Computed values

Calculations on Mg4As2Te in R-3m with r²SCAN+rVV10 yield an atomic volume of 22.4 Å3/atom. With r²SCAN, we obtain for cubic Ho2TcIn in Fm-3m an atomic volume of 22.5 Å3/atom.